Crystal & Symmetry & Functional & Bulk modulus B [GPa] & measured \\
\hline
rhombohedral K2Sn2O3 & - & r²SCAN+rVV10 & 36 & - \\
Sn3O4F4 & P21/c & r²SCAN+rVV10 & 49 & - \\
Cu1 P1 S1 & Pnma & r2SCAN meta-GGA & 89 & - \\
Al2 Re1 & I4/mmm & r2SCAN meta-GGA & 187 & - \\
B32 I1 Li8 Ti12 & R-3m & r2SCAN meta-GGA & 91 & - \\
KHf2N3 & I4/mmm & r2SCAN meta-GGA & 161 & - \\
B14 Mg6 O30 S1 & F23 & r2SCAN meta-GGA & 156 & - \\
hafnium oxide & Pbca & r2SCAN meta-GGA & 216 & HfO2 (PbCl2 type, Pnma): bulk modulus 340 GPa \\